First-principles data

At the rev-vdW-DF2 level, RhCl(PF3)2_ads + BH2_ads → Rh(PF3)2_ads + BH2Cl_ads over Rh(111) (remark: further bonds break past the saddle) shows a stretched Rh-Cl bond length in the TS geometry (bond breaking) of 2.63 Å, a Cl···B distance in the TS geometry (bond making) of 2.30 Å, a ν‡ (magnitude of the imaginary frequency, fixed slab) of 105 cm^-1, a net charge on the adsorbate at the saddle point (Bader partitioning) of -0.19 e and a ZPE difference between transition state and initial state of 0.01 eV.